Simulation summary

Compound	Space group	Functional	Remark	Theoretical energy band gap [eV]
B2 H12 Li2 N2	P2<sub>1</sub>2<sub>1</sub>2<sub>1</sub>, orthorhombic	r2SCAN+rVV10	-	6.61
Na2CeMgTe4	P2/m	hybrid DFT (HSE06)	-	1.27
potassium erbium double sulfate	P2<sub>1</sub>/c, monoclinic	DFT (r2SCAN)	4f levels left out	6.77
Cr1 Mg14 Ni1 O16	Pmmm, orthorhombic	hybrid DFT (HSE06)	-	2.50
C20H13F3N2O2	P-1	r2SCAN+rVV10	-	2.44
C1 Fe1 La1 N1	P4/nmm, tetragonal	hybrid DFT (HSE06)	-	0.00
Co1 P1 Rh1	Pnma, orthorhombic	DFT (r2SCAN)	-	0.00
At1 H2 La1	Pmmn, orthorhombic	hybrid DFT (HSE06)	-	2.77
K2FePuO6	Fm-3m	hybrid DFT (HSE06)	-	2.55
Br8 K3 Tl5	R-3m, rhombohedral	hybrid DFT (HSE06)	-	3.23
C<sub>24</sub>H<sub>26</sub>CuO<sub>4</sub>	P-1, triclinic	hybrid DFT (HSE06)	-	3.65
As3 La2 Li1 Rh4	P-4m2, tetragonal	DFT (r2SCAN)	-	0.00